Computed values

Task: estimate the PET-OMat-S (machine-learned potential) result for Nb substituting for V in CsVN2 in Fd-3m (1 in 8).
Answer: ΔE_sub 0.09 eV

Task: estimate the r²SCAN result for the (101̄0) surface plane of Al₃Co₂Hf₃Rh in P6̄2m, No. 189 (thickness t = 5.9 Å).
Answer: theoretical Eg 0.00 eV

Q: What does r²SCAN give for a 2D slab of ordered ReS₀.₅Se₀.₅Te in P1̄, No. 2 (2 monolayers)?
A: The ionization potential is 5.10 eV.

Task: estimate the r²SCAN result for a substitutional In impurity at the Si site (In_Si) in A15 Cr₃Si (on 1 of 8 sublattice sites).
Answer: DOS within ~0.4 eV of EF 0.668 states/eV per atom

Task: estimate the r2SCAN-L result for a neutral Nb vacancy in Ba3Nb2TiO9 in P-3m1 (30-atom cell, from the pure elements) (remark: doubtful: it includes the strain energy of another functional's geometry).
Answer: formation energy 5.57 eV

Task: estimate the GGA-PBEsol result for the (11-20) surface of MgY2S3 in P-3m1 (7.6 Å film).
Answer: average nearest-neighbour interatomic distance 2.549 Å, film thickness t from the outermost nuclear positions 6.083 Å and shortest interatomic distance 2.450 Å

Task: estimate the HSE result for the (101) surface plane of Al₃Nb₅ in I4/mcm, No. 140 (thickness t = 11.3 Å).
Answer: E_vac − EF 4.10 eV

Task: estimate the HSE result for the (112̄0) surface plane of MoN₂Ta in P6̄m2, No. 187 (thickness t = 4.3 Å) (remark: doubtful: it includes the strain energy of another functional's geometry).
Answer: surface energy γ 2.77 J m-2

Q: What does HSE give for a substitutional Ir impurity at the Sn site (Ir_Sn) in O₄SnSr₂ in P4₂/ncm, No. 138 (on 1 of 4 sublattice sites)?
A: The unit-cell edge length a is 5.733 Å, the c lattice constant is 12.43 Å, the average distance from the impurity site to the 6 nearest atoms is 2.011 Å and the relative variation of the volume per atom is -1.631 %.

Task: estimate the HSE result for the (100) surface plane of CoGe in Pnma, No. 62 (thickness t = 5.4 Å) (remark: doubtful).
Answer: E_vac − EF 4.74 eV

Q: What does PBEsol+DMFT give for cubic BaFeO3 in Pm-3m?
A: The largest screened d-shell local moment in the paramagnetic phase is 3.811 μ_B and the maximum short-time (τ = 0) d-shell moment is 3.967 μ_B.

Task: estimate the PET-MAD-S 1.6 (machine-learned potential) result for Ge₃NbTi₄ in I4/mcm, No. 140 (remark: without LO-TO splitting).
Answer: top zone-centre optical mode 297 cm^-1